W self-diffusion along the Σ13 (510)[001] symmetric tilt grain boundary in bcc W
functional: RPBE
remark: the same calculation in r2SCAN missed its lab check; a lower path may exist
migration barrier of the W vacancy (along [001]): 1.16 eV
migration barrier of the W vacancy (along [1-50]): 3.05 eV
migration barrier of the W self-interstitial (along [001]): 0.88 eV